Computed values

reaction Ru(EtCp)(dmpd)* + O* → Ru(CH3C(CH)CHC(CH2)CH3)(EtCp)* + OH* on Ru(0001), dmpd: 2,4-dimethylpentadienyl / RPBE//rev-vdW-DF2 (remark: an adsorbed state has a lower form, perhaps behind a barrier) / activation barrier from the separately adsorbed reactants: 1.23 eV